formula, space group, functional, remark, formation energy per atom [eV atom⁻¹]
Cu2CdSnTe4, Aem2, PET-OMAD-S (machine-learned potential), -, -0.1
BaCaRuAlO6, No. 216, r2SCAN, not the ground state, -2.5
GaAl4N2As3, No. 119, r2SCAN, -, -0.6
MgSc2O, R-3m, HSE06, -, -1.5
Li9Mg2CoO3, P-3m1, HSE06, doubtful: it includes the strain energy of another functional's geometry, -0.8
RbSnBi, No. 186, SevenNet-0 (machine-learned potential), -, -0.3
VMoNi4, Pmmn, PET-OMat-S (machine-learned potential), -, -0.2
Sn6SSeTe4, No. 8, LDA, doubtful: it includes the strain energy of another functional's geometry, -0.2